Calculated properties

Calculations on Fe2Co3Ge (P-3m1, no. 164) (uniaxial [0001] strain of -3%) with GGA-PBEsol yield a magnetization M of 1.60 μ_B/atom. With r2SCAN+SOC, we obtain for Ga7PSb6 (I-4m2, no. 119) a theoretical E_gap of 0.21 eV. Calculations on Rh3Sn (I4/mmm, no. 139) ((100)-plane biaxial strain: -3%, cell clamped out of plane) with GGA-PBEsol yield a near-Fermi-level density of states (DOS, window half-width ≈ 0.2 eV) of 1.220 states/eV per atom, a Fermi velocity averaged over the Fermi surface of 2.161 10⁵ m/s, a strain energy Es of 47.63 meV atom⁻¹ and a mean biaxial stress (tension positive) of -18.63 GPa. With r²SCAN, we obtain for ordered Mg0.5Cd0.5Te (P-4m2, no. 115) (+2.4% (001) biaxial strain) a strain energy Es of 4.436 meV atom⁻¹ and a mean biaxial stress (tension positive) of 0.868 GPa. Calculations on SiSbH (R3m, no. 160) with OFR2 yield a CBM effective mass of 0.31 mₑ. With BLYP, we obtain for Co2RhNi3Mg6 (Immm, no. 71) (+2% (001) biaxial strain) a volume per atom of 15.0 Å³ per atom. Calculations on PtAl4Sn (P4/mmm, no. 123) with PET-OMat-S (machine-learned potential) yield an E_f of -0.36 eV atom⁻¹. Calculations on In4AlPSb4 (I-4m2, no. 119) with LDA (remark: doubtful: it includes the strain energy of another functional's geometry) yield an E_f of -0.09 eV atom⁻¹. With WC, we obtain for GaB3Sb2As2 (Cm, no. 8) a theoretical E_gap of 0.00 eV. With GGA-PBEsol, we obtain for CaMnCr4Se8 (F-43m, no. 216) a volume per atom of 22.0 Å³ per atom. With RS-DDH, we obtain for GaAl3BAs5 (R3m, no. 160) a theoretical lowest direct bandgap of 0.760 eV. With r²SCAN, we obtain for RaBi2O6 (P-31m, no. 162) a static dielectric constant κ of 11.3.